DFT results

## gadolinium orthoferrite perovskite, on the r2SCAN+rVV10 structure
HSE06 results
remark: on the structure from r²SCAN+rVV10, of the electrons alone, at long wavelengths
refraction index: 2.26
n_max − n_min: 0.0398

## cubic barium fluoride [Fm-3m]
r2SCANh results
remark: of the electrons alone, at long wavelengths
refraction index: 1.49
n_max − n_min: 0.000
experimental value: refractive index = 1.46 (infrared optical material)

## cubic silver molybdate
PBE results
remark: of the electrons alone, at long wavelengths
refraction index: 2.25
n_max − n_min: 0.000

## Sr2YTaO6 [P21/c], on the r2SCAN+rVV10 structure
r2SCAN results
remark: of the electrons alone, at long wavelengths
refraction index: 2.01
n_max − n_min: 0.0103

## ceria (CeO2) [Fm-3m]
r2SCAN+D3 results
remark: of the electrons alone, at long wavelengths
refraction index: 2.63
n_max − n_min: 0.000
experimental value: refractive index = 2.2 (fluorite, infrared)

## rock-salt potassium fluoride
HSE06 results
remark: of the electrons alone, at long wavelengths
refraction index: 1.37
n_max − n_min: 0.000
experimental value: refractive index = 1.35 (cubic, at 589 nm)

## BaMgF4 (barium magnesium fluoride) [Cmc21]
HSE06 results
remark: of the electrons alone, at long wavelengths
refraction index: 1.47
n_max − n_min: 0.0300
experimental value: refractive index = 1.467 (at 530 nm, middle principal value)

## CdI2-type cobalt(II) bromide, on the r2SCAN+rVV10 structure
HSE06 results
remark: on the structure from r²SCAN+rVV10, of the electrons alone, at long wavelengths
refraction index: 2.02
n_max − n_min: 0.208

## BiTeI (bismuth telluroiodide) [P3m1]
B3LYP results
remark: it relaxed far from the starting structure; of the electrons alone, at long wavelengths
refraction index: 2.38
n_max − n_min: 1.22

## Sr2CuO2Br2 [I4/mmm]
PBE0 results
remark: of the electrons alone, at long wavelengths
refraction index: 1.90
n_max − n_min: 0.173

## NaCl-type rubidium bromide
HSE06+D3 results
remark: of the electrons alone, at long wavelengths
refraction index: 1.57
n_max − n_min: 0.000
experimental value: refractive index = 1.6 (at 351 nm)

## 1T-ZrS2 [P-3m1], on the r2SCAN+rVV10 structure
r2SCAN+rVV10 with independent particles and G0W0's gap, at 589 nm results
refraction index: 3.14
n_max − n_min: 0.495
experimental value: refractive index = 1.74 (at 589 nm, least principal value)

## corundum-type Mg4Nb2O9
PBE results
remark: of the electrons alone, at long wavelengths
refraction index: 2.01
n_max − n_min: 0.0182

## rock-salt rubidium iodide
r2SCAN results
remark: of the electrons alone, at long wavelengths
refraction index: 1.63
n_max − n_min: 0.000
experimental value: refractive index = 1.647 (single crystal, at 589 nm, 298 K)

## ilmenite NiTiO3 [R-3], on the r2SCAN+D3 structure
HSE06 results
remark: on the structure from r²SCAN+D3, of the electrons alone, at long wavelengths
refraction index: 2.28
n_max − n_min: 0.153

## KI (potassium iodide) [Fm-3m], on the r2SCAN+D4 structure
r2SCAN results
remark: of the electrons alone, at long wavelengths
refraction index: 1.66
n_max − n_min: 0.000
experimental value: refractive index = 1.667 (cubic, at 589 nm)